With r²SCAN+rVV10, we obtain for the etch step NF3(g) → F (on 1 C) + NF2 (near the surface, with no covalent bond to it) (NF3 breaking its N-F bond) on bare diamond(100)(2×1) in the symmetric-dimer configuration (1.01 nm² surface cell) (remark: r2SCAN+rVV10's magnetism here may be an artefact) a F-N distance at the transition state (a bond that the reaction breaks) of 1.65 Å and a lower bound on the transition state's imaginary frequency of 586 cm-1.